1. an isolated pair of neutral Xe atoms, lowest electronic state found: scalar-relativistic r2SCAN HOMO energy at 3.75 Å -8.02 eV, HOMO energy at 4 Å -8.20 eV
2. an isolated pair of neutral Si and K atoms, lowest electronic state found: scalar-relativistic r2SCAN HOMO energy at 1.6 Å -2.94 eV, HOMO energy at 1.8 Å -2.87 eV, HOMO energy at 2 Å -2.79 eV, HOMO energy at 2.2 Å -3.12 eV, HOMO energy at 2.4 Å -3.33 eV, HOMO energy at 2.6 Å -3.47 eV
3. an isolated pair of neutral Te and Pb atoms, lowest electronic state found: scalar-relativistic r2SCAN HOMO energy at 0.9 Å -2.95 eV, HOMO energy at 1 Å -2.80 eV, HOMO energy at 1.1 Å -3.09 eV, HOMO energy at 1.2 Å -3.48 eV, HOMO energy at 1.3 Å -3.84 eV, HOMO energy at 1.4 Å -4.14 eV
4. pair of neutral Sb and Pb atoms in vacuum, lowest electronic state found: scalar-relativistic r2SCAN HOMO energy at 0.4 Å -4.62 eV, HOMO energy at 0.45 Å -4.15 eV, HOMO energy at 0.5 Å -3.79 eV, HOMO energy at 0.6 Å -4.19 eV, HOMO energy at 0.7 Å -1.71 eV, HOMO energy at 0.8 Å -1.59 eV